Simulation summary

According to DFT (PBEsol), a neutral Se vacancy (site 7 of 8) in Cu4Ga3AlSe8 [P1] (32-atom cell, from the pure elements) has an E_f of 2.89 eV.